compound	system	functional	remark	min(apc, bpc, cpc) [Å]	intermediate pseudocubic lattice constant [Å]	longest edge of the pseudocubic cell [Å]
m-phase HfO2 with P21/c symmetry	coherent with the (101) plane of the polar phase at +1% biaxial strain, in its own most stable orientation	GGA-PBEsol	not checked against measurements; the monoclinic phase is strongly distorted	5.068	5.121	5.529
antipolar Pbca phase of ZrO2 with Ca substituted on 3.12% of the cation sites and 1.56% of the O sites vacant for charge compensation	film constrained in plane to the (111) net of the polar phase, biaxially strained by +1%, own lowest-energy orientation, alloy modeled by one Zr31CaO63 SQS	GGA-PBEsol	not checked against measurements	5.060	5.109	5.280